DFT results

GaPt12Hf3 (space group P4/mmm) was studied in DFT-r2SCAN, where its plasma frequency equals 2.45 eV, its rms Fermi velocity equals 3.56 ×10⁵ m/s, its resistivity times mean free path equals 32.3 ×10⁻¹⁶ Ω m², its lowest plasma frequency equals 2.14 eV, its highest plasma frequency equals 2.60 eV and its resistivity times mean free path along best axis equals 29.4 ×10⁻¹⁶ Ω m².

CuAs2O6 (space group C2/m) was studied in DFT-HSE06, where its calculated least direct gap equals 3.69 eV.

Within DFT-r2SCAN, Rh5W3 (space group Cmmm) is found to have a nearest neighbours (W–Rh) of 2.70 Å and a nearest neighbours (Rh–Rh) of 2.72 Å.

Recoil-free γ-ray resonance absorption by tin-119 in MnTi3Sn2P6O24 (space group R3) was studied in DFT-r2SCAN, where its mean isomer shift against CaSnO3 or SnO2 equals 3.71 mm/s.

BaCaPt2 (space group P-6m2) was studied in DFT-r2SCAN, where its volume equals 27.4 Å³ per atom.

Within DFT-r2SCAN, In2Zr6H (space group Fm-3m) is found to have an electrons per atom (filled shells, H 1s) of 1.1 and a band centre from the Fermi level (filled shells, H 1s) of -6.41 eV.

Within DFT-r2SCAN, BiCo2Sc8 (space group C2/m) is found to have a largest spin moment within a sphere of 0.93 μB.

SnVS2 (space group R-3m) was studied in DFT-r2SCAN, where its absorption of a small sphere in water (400 to 700 nm) equals 23 μm²/μm³ and its absorption of a small sphere in water (700 to 1350 nm) equals 6.1 μm²/μm³.

Within DFT-r2SCAN, RhCoY3 (space group P21/m) is found to have a field gradient Vzz (Co) of -3.35 ×10²¹ V/m², a field gradient's asymmetry (Co) of 0.22, a quadrupole coupling size (Co) of 34.0 MHz, a highest NQR line (Co) of 7.25 MHz, a field gradient Vzz (Rh) of -7.93 ×10²¹ V/m² and a field gradient's asymmetry (Rh) of 0.78.

Within DFT-r2SCAN, Ag4Mg5Sc (space group P4/mmm) is found to have a width of hyperbolic range of 0.00 eV and a mean interband ε2 from 800 to 2500 nm of 35.

Zn5Pt2Sr (space group Immm) was studied in DFT-r2SCAN, where its states at the Fermi level equals 0.42 per eV per atom.

Pt4Sr2As3 (space group I-4m2) was studied in DFT-r2SCAN, where its formation energy equals -0.91 eV per atom.